First-principles data

Crystal	Symmetry	Case	Functional	Surface energy [J/m2]
CuPt-ordered InAlP2	R3m	(11-20) surface, 8.0 Å film	CHGNet 0.3.0 (machine-learned potential)	0.4
WMoGe2Si2	Amm2	(010) surface, 7.0 Å film	PET-OMat-S (machine-learned potential)	1.7